First-principles data

Calculations on a freestanding polar orthorhombic (Pmn2_1) HfO2 (010) slab with 4 cation layers (indexed on a 3.4 × 5.1 × 3.8 Å cell, bare) with r2SCAN+rVV10 (remark: not checked against measurements) yield an interlayer separation Δz between cation planes 1 and 2 (plane 1 at the surface, two-face average) of 2.463 angstrom and an interlayer separation Δz between cation planes 2 and 3 (plane 1 at the surface, two-face average) of 2.713 angstrom.

Calculations on a Pca2_1 Hf0.5Zr0.5O2 (111) slab in vacuum (3 cation layers) (polar axis c, Hf and Zr in alternate planes, with 4 × (O replaced by 2 F) on each face per 45 Å² cell) with r2SCAN+rVV10 (remark: not checked against measurements; it may have no barrier to the lower form; only metastable) yield an interlayer spacing between cation layers 1 and 2 (numbered from the positively polarized surface) of 3.102 angstrom and an interlayer spacing between cation layers 2 and 3 (numbered from the positively polarized surface) of 3.130 angstrom.